We ran r2SCAN meta-GGA on FrInO2 (space group I-42d) and found that its energy of formation is -1.63 eV per atom.
When In4Pb3GeTe4 (space group Cm) is calculated with PET-OMAD-S (machine-learned potential) (remark: doubtful: it includes the strain energy of another functional's geometry), the energy of formation is -0.08 eV per atom.
We ran SCAN on Ag2LaInSi (space group I4mm) (remark: doubtful: it includes the strain energy of another functional's geometry) and found that its energy of formation is -0.44 eV per atom.
We ran DFT-LDA on ScZrTi2As2 (space group I4mm) and found that its energy of formation is -1.13 eV per atom.